{"compound": "Ti2Ni3Cu3", "space_group": "R32, #155", "system": "(10-10) facet, 5.9 Å film", "method": "DFT (PBEsol)", "density of states within about 0.2 eV of the Fermi level [states/eV per atom]": 0.829}
{"compound": "Ca2YAg", "space_group": "P4mm", "system": "(110) surface, 10.3 Å film", "method": "DFT (r2SCAN)", "density of states within about 0.2 eV of the Fermi level [states/eV per atom]": 1.066}
{"compound": "ThCr2Si2-type NpFe2Ge2", "system": "(1 0 0) facet, 4.0 Å film", "method": "TM", "density of states within about 0.2 eV of the Fermi level [states/eV per atom]": 0.692, "spin polarisation near the Fermi level [%]": 26.00, "largest spin moment on one atom [μB]": 1.820}
{"compound": "Nb5Mn4Ru", "space_group": "P4/mmm, #123", "system": "(1 1 0) facet, 4.3 Å film", "method": "DFT (r2SCAN)", "density of states within about 0.2 eV of the Fermi level [states/eV per atom]": 0.791, "spin polarisation near the Fermi level [%]": -22.16, "largest spin moment on one atom [μB]": 3.164}
{"compound": "Co5Ni2", "space_group": "C2/m", "system": "(001) surface, 16.2 Å film", "method": "vdW-DF2", "density of states within about 0.2 eV of the Fermi level [states/eV per atom]": 1.096, "spin polarisation near the Fermi level [%]": -71.08, "largest spin moment on one atom [μB]": 1.895}
{"compound": "MgTi4N5", "space_group": "Immm, #71", "system": "(0 1 0) facet, 8.4 Å film", "method": "DFT (PBEsol)", "density of states within about 0.2 eV of the Fermi level [states/eV per atom]": 0.303}
{"compound": "Ta2AuAl", "space_group": "P4mm, #99", "system": "(1 1 0) facet, 6.0 Å film", "method": "WC", "remark": "doubtful", "density of states within about 0.2 eV of the Fermi level [states/eV per atom]": 0.693}
{"compound": "Cr4AuGaC2", "space_group": "P-6m2, #187", "system": "(11-20) facet, 5.7 Å film", "method": "DFT (PBEsol)", "density of states within about 0.2 eV of the Fermi level [states/eV per atom]": 0.906, "spin polarisation near the Fermi level [%]": 21.06, "largest spin moment on one atom [μB]": 1.912}
{"compound": "Pd2AsTe", "space_group": "P21/c, #14", "system": "(0 1 0) facet, 12.9 Å film", "method": "hybrid DFT (HSE06)", "density of states within about 0.2 eV of the Fermi level [states/eV per atom]": 0.353}
{"compound": "ScSbSe", "system": "(110)-cut slab, about 11 Å thick (on the ordered crystal's own axes)", "method": "DFT (r2SCAN)", "density of states within about 0.2 eV of the Fermi level [states/eV per atom]": 0.422}
{"compound": "NiAu2", "space_group": "C2/m", "method": "DFT (LDA)", "density of states within about 0.2 eV of the Fermi level [states/eV per atom]": 0.863, "spin polarisation near the Fermi level [%]": -32.47, "largest spin moment on one atom [μB]": 0.225}
{"compound": "VMo3Ga2C2", "space_group": "P3m1, #156", "method": "hybrid DFT (HSE06)", "density of states within about 0.2 eV of the Fermi level [states/eV per atom]": 0.504}